Calculated properties

formula	case	theory	result
h-BN	defect pair of a magnesium dopant on a boron site and an oxygen dopant on a nitrogen site (Mg(B)–O(N)), at the measured lattice, charge -1, spin 1/2, about Cs symmetry, nucleus: N with 3 B at 1.44 to 1.51 Å and 1 Mg at 2.29 Å, 1.51 Å from the atom with the most spin	DD-PBE0 on HSE06 geometries	¹⁴N isotropic hyperfine coupling constant 19.1 MHz; nitrogen-14 anisotropic hyperfine parameter (A∥ − a)/2 2.06 MHz; integrated spin magnetization in the atom's Voronoi volume 0.047 electrons
2H-AlN	defect pair of a germanium dopant on an aluminum site and a lithium dopant on an aluminum site (Ge(Al)–Li(Al)), charge 0, spin 1/2, about Cs symmetry, nucleus: N with 4 Al at 1.89 to 1.91 Å, 2.88 Å from the atom with the most spin, mean of 2 alike	DD-PBE0 on HSE06 geometries	¹⁴N isotropic hyperfine coupling constant 3.48 MHz; nitrogen-14 anisotropic hyperfine parameter (A∥ − a)/2 2.52 MHz; ¹⁴N nuclear quadrupole coupling constant 0.20 MHz; integrated spin magnetization in the atom's Voronoi volume 0.043 electrons